Computed values

Within r²SCAN, Sr2Cu3O5 (Cmmm) is found to have a width of the clear window above the lowest plasmon of 0.00 eV, a width of the hyperbolic range of photon energy of 1.76 eV, a chroma C* of 6, a lightness L* of 57, a redness a* of 2 and a yellowness b* of 6.
Within r²SCAN, BaHf4Se8 (R-3m) is found to have a volume of 29.7 Å³/atom.